Simulation summary

hexagonal gallium(III) nitride, Sc_Ga–Sc_Ga complex, charge 0, atom: Sc with 4 N at 2.05 to 2.07 Å, part of the defect / DFT-r2SCAN / ground-state q_Bader(Sc) 1.86 e
single Sc atom inserted into an amorphous SiN:H network with 20 at.% H, charge 0 e, most stable site in each amorphous cell, cell-averaged / DFT-r2SCAN (remark: the glass is a bond-switching model; the guest binds to a flaw of the glass in some cells) / Sc Bader charge 1.67 e / M_tot 1 μ_B